crystal & space group & case & functional & result \\
\hline
cubic Ga1 Mg3 (111) surface & Pm-3m & 5.0 Å film & PET-MAD-S 1.6 (machine-learned potential) & surface energy γ 0.64 J/m² \\
orthorhombic Ga3 Pt1 Zr4 & Pmm2 & neutral Ga vacancy (VGa) (site 2 of 3), 32-atom cell & PBEsol & density of states within about 0.4 eV of the Fermi energy 0.802 states/eV per atom \\
rhombohedral Co1 Cu2 Pt2 (11-20) surface & R3m & 6.7 Å film & r2SCAN & net spin moment 0.48 μB per atom \\
PtPd3In4 & R3 & Co substituting for Pd, 1 in 12 & HSE12s & spin polarization near the Fermi level -3.29 %; net magnetic moment of the simulation cell (spin only) 1.985 μ_B; max. atomic spin moment m$_{s}$ 2.007 μ_B \\